4H-SiC(1-100) with an overlayer of SiO2, added Si atom (bonded to 1 O at 1.62 Å and 3 Si at 2.23 to 2.37 Å; 0.3 Å into the amorphous SiO2 from the interface) at Si on C's site (charge +1; spin moment 1 μB; 0.3 Å into the amorphous SiO2 from the interface) in a stack; HSE (remark: one small model of the interface); IAO atomic charge of silicon in the electronic ground state: 0.54 e
Si(001) with an overlayer of SiO2 (model 2), Si atom (bonded to 1 O at 1.68 Å and 3 Si at 2.36 to 2.38 Å; 1.9 Å from the defect's centre; 2.6 Å into the Si from the interface) at a regular Si-Si bond with added Cl (charge 0; spin moment 1 μB; 1.0 Å into the Si from the interface) in a stack; HSE (remark: one small model of the interface; the named bond stays whole, and another breaks); IAO atomic charge of silicon in the electronic ground state: 0.47 e